Calculated properties

c-In2O3, Ca(In) center, 1 × 10²⁰ cm⁻³ defects in the +1 charge state on C2 indium sites, excluding phonon scattering by free carriers; HSE06 (partly with r²SCAN force constants) + T-matrix and Boltzmann transport (remark: the same calculation in r2SCAN missed its lab check on dopants that give free carriers; the defect's scattering is probably a little low); mean phonon relaxation rate due to defect scattering at 0.5 THz: 0.060 ns⁻¹; mean phonon relaxation rate due to defect scattering at 1 THz: 0.92 ns⁻¹; mean phonon relaxation rate due to defect scattering at 1.5 THz: 4.7 ns⁻¹; mean phonon relaxation rate due to defect scattering at 2 THz: 16 ns⁻¹; mean phonon relaxation rate due to defect scattering at 3 THz: 57 ns⁻¹; mean phonon relaxation rate due to defect scattering at 4 THz: 73 ns⁻¹
wurtzite ZnO, Au(Zn) center, charge state +1, off-center Au, free-carrier scattering neglected, defect concentration 1×10²⁰ cm⁻³; PBEsol (partly with r²SCAN force constants) + T-matrix and Boltzmann transport (remark: the same calculation in r2SCAN missed its lab check on dopants that give free carriers; the defect's scattering is probably a little low; the longest shear waves are probably too slow; sensitive to a small gap between the defect's levels); mean phonon relaxation rate due to defect scattering at 0.5 THz: 0.083 ns⁻¹; mean phonon relaxation rate due to defect scattering at 1 THz: 1.7 ns⁻¹